Compound & Symmetry & Functional & G$_{VRH}$ [GPa] & Hill Young's modulus E$_{H}$ [GPa] & Second-order elastic constant C$_{11}$ [GPa] & Second-order elastic constant C$_{12}$ [GPa] & Second-order elastic constant C$_{13}$ [GPa] & Second-order elastic constant C$_{33}$ [GPa] \\
\hline
trigonal ordered Zr$_{0.75}$Ti$_{0.25}$As & P3m1 & PET-OMAD-S (machine-learned potential) & 64.03 & 163.4 & 168.9 & 82.09 & 101.2 & 194.3 \\